DFT results

DFT (PBEsol) predicts that a neutral bismuth monovacancy in BiAlF$_6$ (R-3, #148) (cell size N$_{atoms}$ = 32) has a net μ$_{spin}$ per cell of 3 Bohr magnetons and a maximum local spin moment of 0.195 Bohr magnetons.
AM05 gives substitutional mercury on the lithium site (site 3 of 4) in Li$_4$CuCl$_5$ (R3m, #160) (sublattice concentration 1/16) (remark: doubtful: the moment doesn't fit the electron count, so bands are partly filled on this k-mesh) a net μ$_{spin}$ per cell of 0.778 Bohr magnetons and a maximum local spin moment of 0.171 Bohr magnetons.
SOGGA predicts that substitutional mercury on the zinc site (8-fold site) in Sc$_5$CoZn$_4$ (P4/mmm, #123) (sublattice concentration 1/16) (remark: doubtful) has a net μ$_{spin}$ per cell of 1.542 Bohr magnetons.
DFT (r2SCAN) gives a neutral Al-on-Pt antisite in Co2PtNiAl4 (R-3m) (32-atom cell) (remark: doubtful) a net μ$_{spin}$ per cell of 9.412 Bohr magnetons.